[HSE06] Co₂AlSi (Fm-3m), FM spin arrangement: net magnetic moment = 0.35 μB per atom
[LDA] RbMnBi (P4/nmm) (remark: not the ground state): net magnetic moment = 1.42 μB per atom